Computed values

crystal	symmetry	system	functional	defect formation energy [eV]
Al<sub>7</sub>C<sub>3</sub>N<sub>3</sub>	P6<sub>3</sub>mc	neutral Al monovacancy (V<sub>Al</sub>), aluminum-rich environment, lattice site 2b: x/a = 1/3, y/b = 2/3, z/c = 0.36	r2SCAN meta-GGA	0.5